Computed values

Within HSE06, AcNbO4 in I41/a, No. 88 is found to have an enthalpy of formation of -3.26 eV/atom. Within r2SCAN, CaSi7N10 in Pc is found to have a magnetic moment of 0.00 μB per atom. Within PBE0, SrMg2O3 in Immm, No. 71 is found to have an enthalpy of formation of -2.74 eV/atom. Within r2SCAN+rVV10, half-Heusler LiMgBi is found to have a magnetic moment of 0.00 μB per atom. NaGdCu6O8 in Pm-3, No. 200 was studied in r2SCAN+U, where its magnetic moment equals 0.00 μB per atom. Within r2SCAN+rVV10, Bi8RhAs7S24 in P1 is found to have a mean atomic volume of 23.5 Å³/atom. Within r2SCAN, Ni7GeSi16 in Fm-3m is found to have an enthalpy of formation of -0.17 eV/atom. Zn4SeS3 in R3m (start: r²SCAN) was studied in GW (G₀W₀@r2SCAN), where its calculated band-gap energy equals 3.10 eV. LuNi2Ge2 in I4/mmm was studied in r2SCAN, where its mean atomic volume equals 15.5 Å³/atom. La4Sb3 in I-43d, No. 220 was studied in r2SCAN+rVV10, where its calculated band-gap energy equals 0.00 eV. Experiment gives it a band gap of 0 eV (anti-Th3P4 type, a metal, no gap). Within HSE06, InV3O9 in P21/m, No. 11 is found to have a magnetic moment of 0.00 μB per atom. Within r2SCAN+rVV10, Bi2Sn2Te5 in P-3m1 is found to have an area-weighted mean surface energy from the Wulff construction of 0.29 J/m^2, a percentage of total facet area from the dominant form in the equilibrium morphology of 46 %, an equilibrium crystal shape (ECS) flatness of 2.68, an elongation of the crystal's equilibrium form of 1, a sphericity of the Wulff shape of 0.79 and a ΔE_f (5 nm particle) of -0.161 eV/atom. CuPdAsSe2 in P21/c, No. 14 was studied in r2SCAN, where its B_0 equals 45 GPa. Ni2Rh3 in C2/m, No. 12 was studied in r2SCAN, where its density ρ equals 11.16 g cm⁻³, its energy above the convex hull of competing phases equals 33 meV/atom, its cohesive energy (E_coh) equals 5.09 eV/atom and its DOS at E_F equals 1.27 per eV per atom. Y2PS(10-14) surface in R-3m, No. 166 was studied in r2SCAN, where its γ_surf equals 0.78 J/m^2. Within r2SCAN, BaPt2Ga2 in P21/c, No. 14 is found to have a magnetic moment of 0.00 μB per atom. Within r2SCAN, Zr5Ir3(11-20) surface in P6122, No. 178 is found to have a γ_surf of 2.00 J/m^2. Within r2SCAN, against HSE06's band edges, Zn at an interstitial site (Zn_i) in Cu2CdSiS4 in Pmn21, No. 31 is found to have a donor ionisation energy (E_C − E_D) of 0.72 eV and an ionization energy of the deepest defect level, measured from the nearer band edge of 0.72 eV. Within r2SCAN+rVV10, InSeS(102) surface in P21/c, No. 14 is found to have an electron affinity χ from a semilocal functional of 4.61 eV and an ionisation energy I at the semilocal level of 6.08 eV. Within r2SCAN, ScPtIn in P-62m, No. 189 is found to have a B_0 of 121 GPa. Mg2ZrIr3 in Cmmm, No. 65 was studied in r2SCAN, where its enthalpy of formation equals -0.69 eV/atom. Within r2SCAN, SnNb2O6 in C2/c, No. 15 is found to have a magnetic moment of 0.00 μB per atom. TaMo2Be2 in P4/mbm was studied in r2SCAN, where its enthalpy of formation equals -0.27 eV/atom. FeV15Si8O56 in R3, No. 146 was studied in r2SCAN, where its mean atomic volume equals 13.4 Å³/atom.